crystal  symmetry  case  method  theoretical band gap [eV]
IrPt  P-3m1, #164  2 + 2 superlattice  rev-vdW-DF2  0.00